First-principles data

MnP-type palladium monosilicide; RPBE + Boltzmann transport (remark: the same calculation in r2SCAN missed its lab check); electron mean free path λ along a at 295 K, from the ρλ product and the phonon-limited resistivity 8.16 nm; b-axis electron mean free path at 295 K, ρλ/ρph 7.76 nm; electron mean free path in the c direction at 295 K, as the ρλ product over the electron-phonon resistivity 9.03 nm; current-weighted electron mean free path along the a axis at 295 K 8.54 nm; electron mean free path along [010], weighted by contribution to the current, at 295 K 8.24 nm; c-axis electron mean free path at 295 K (current-weighted average) 9.39 nm
gas-phase dissociative electron attachment e⁻ + InMe2(NH3) → InMe2⁻ + NH3; CCSD(T)//ωB97X-D3(BJ) (remark: not checked against measurements); thermochemical threshold at 0 K -0.81 eV
monoclinic HfO2 (space group P21/c), Ir on Hf's site, net spin 1 μB at charge -4 and 0 μB at charge -5, in a metastable form at charge -4; DD-r2SCAN (remark: it has rearranged away from the named sites; one charge is never the lowest (negative U); an unsure charge correction); total mass-weighted distortion ΔQ (-4/-5) 3.63 amu^½ Å; ΔR_max between charge states -4 and -5 0.17 Å
extra F atom at the dangling bond of a C atom bound to three Si atoms in the vicinity of the Al2O3/4H-SiC(0001) interface, depth 1.1 Å in the 4H-SiC, Al2O3 on C-face (000-1), interface 2; r2SCAN (remark: one site in one model; the site was built around H, so may be tight; a lower structure may be missing; the passivant also bonds to other atoms; not checked against measurements); Eb(F) at constant q = 0 (vs. free F atom, Eb > 0 means bound) 3.35 eV; F binding energy Eb (vs. free atom, positive = bound, EF at the 4H-SiC VBM) 3.35 eV; fluorine binding energy referenced to the isolated atom (Fermi energy at the center of the 4H-SiC bandgap, positive if favorable) 2.99 eV; E_bind(F) (isolated-atom reference, exothermic positive, EF = E_CBM of 4H-SiC) 1.68 eV
SiF3CH3 adspecies on the Si termination of TaSi2(10-12); r2SCAN+rVV10//rev-vdW-DF2 (remark: the same calculation in rev-vdW-DF2 missed its lab check on binding energies); harmonic ΔG_ads at 200 °C, 10 Pa 0.79 eV; harmonic ΔG_ads at 300 °C, 10 Pa 1.01 eV; harmonic ΔG_ads at 400 °C, 10 Pa 1.23 eV
gaseous TeCl⁺, triplet, cation of: tellurium monochloride; r2SCAN-D4//ωB97X-D3(BJ) (remark: the singlet is spin-contaminated, so the true gap is probably about twice this); singlet energy relative to the triplet (without ZPE) 0.30 eV
adsorbate-free Mo (110) facet, C atom (bonded to O and Mo, and to 3 Mo of the surface; C-O 1.36 Å, C-Mo 2.51 Å, C-surface Mo 2.02 to 2.28 Å; one of 2 alike) of intact adsorbed Mo(CO)6, at a coverage of 0.89/nm²; r2SCAN+rVV10 (remark: partly dissociated, with a bond stretched by over 18%); perpendicular height above the outermost heavy atom of the adsorbate-free substrate 1.4 Å
decomposition of adsorbed Si2H6 to adsorbed SiH3SiH2 and adsorbed H on silicon-terminated tetragonal MoSi2(112) with 16.9 extra silicon atoms preadsorbed per square nanometer, surface cell area 1.24 nm²; harmonic transition-state theory on RPBE//rev-vdW-DF2 (remark: the surface itself rearranges; the layer rearranges into a lower form than its reference; the layer has a lower arrangement that the search missed; counts from the reactant's rearranged layer); log₁₀(k_−1/s⁻¹), reverse step, per site with θ = 1 for each reacting adsorbate, T = 300 °C -1.2
ferromagnetic Ni(100) slab with one S-for-Ni substitution 5.2 Å below the surface; r2SCAN+rVV10 on rescaled rev-vdW-DF2 geometries (remark: the same calculation in rev-vdW-DF2 missed its lab check on pure metals); reaction energy for replacing one Ni with S, consuming H2S(g) and forming H2(g) and ferromagnetic Ni(s) 0.52 eV
methyl-terminated amorphous SiO2 with residual OH (2.8 Si-CH3 and 1.4 OH per nm²), a model of SiOCH, reaction BuNH2 → C4H10N* + H* (by N-H scission, opening one of the surface's Si-O bonds; BuNH2 = butylamine), 1.45 nm² periodic slab, gas held at 10 Pa; transition-state theory on ωB97M-V//r2SCAN+rVV10 (remark: r2SCAN+rVV10 missed its lab check on sticking probabilities; a lower path may exist; one patch of a glass that a learned potential made; the product can fall back, so it assumes a further step that takes 1 s; the slab may have a lower form; with estimated vibrations); lg(r_net / s⁻¹) per site, competing pathways excluded, T = 150 °C -9.4; lg(r_net / s⁻¹) per site, competing pathways excluded, T = 250 °C -10.0; lg(r_net / s⁻¹) per site, competing pathways excluded, T = 350 °C -10.7; lg(r_net / s⁻¹) per site, competing pathways excluded, T = 450 °C -11.2
diamond-cubic Ge (space group Fd-3m), Zr on Ge's site, neutral, Zr relaxed off the site, 1e20 defects/cm³, 300 K, relaxation-time approximation; HSE06 (partly with r2SCAN force constants) + T-matrix and Boltzmann transport (remark: the same calculation in r2SCAN missed its lab check; from a small supercell, whose images affect the defect strongly); frequency below which phonons carry 50% of the heat 0.86 THz; phonon mean free path (MFP) at which cumulative κ reaches 50% of the total 1100 nm
bond scission of adsorbed CHCHCHCHCHO that gives CHCHCHCHCO* and H* on rhodium (111); r2SCAN+rVV10//rev-vdW-DF2 (remark: not checked against measurements; the slab's lower magnetic state isn't used); reaction energy with each species adsorbed separately -0.47 eV
nitrided SiO2 on Si(110), model's 10 Si atoms bonded to three O and one N in the amorphous SiO2 in a stack; PBEsol on HSE06 geometries (remark: atoms' shifts narrowly missed their lab check; one small model of the interface; the frozen core made Si's shifts 12% too large in test molecules; includes this model's interface dipole); mean initial-state Si 2p BE shift vs. the mean line inside the Si 1.20 eV; lowest initial-state Si 2p BE shift with respect to the average line position in the Si interior 1.04 eV; max. initial-state Si 2p BE shift (vs. mean BE in the Si interior) 1.34 eV
breithauptite (nickel antimonide) (space group P63/mmc, hexagonal); r2SCAN with spin–orbit coupling (remark: not checked against measurements); resistivity–mean free path product for transport along a, constant-λ approximation 10.0 ×10⁻¹⁶ Ω m²; resistivity–mean free path product for transport along c, constant-λ approximation 10.6 ×10⁻¹⁶ Ω m²; direction-averaged ρ₀λ product (constant mean free path approximation) 10.2 ×10⁻¹⁶ Ω m²
InGaZnO4 (IGZO) (space group P2/m, monoclinic), N_O-Si_Ga complex, Ga and Zn ordered in rows, charge 0, C1 symmetry, atom: the defect's Si, with 3 O and 1 N as neighbours; r2SCAN; on-site IFC along the stiffest principal axis (rest of the lattice fixed) 41.3 eV/Å²; second-largest eigenvalue of the single-atom Hessian (all other atoms frozen) 37.1 eV/Å²; lowest eigenvalue of the single-atom Hessian (all other atoms frozen) 30.7 eV/Å²
adsorbed SiH3N(CH3)2 on the silicon-terminated (111) surface of CoSi2 already bearing 3.6 N(CH3)2 per square nanometer, surface cell area 1.12 nm²; r2SCAN+rVV10//rev-vdW-DF2 (remark: the same calculation in rev-vdW-DF2 missed its lab check on clean surfaces; it binds differently on the clean surface); ΔΔE_ads vs. clean surface (positive = weaker binding) 0.64 eV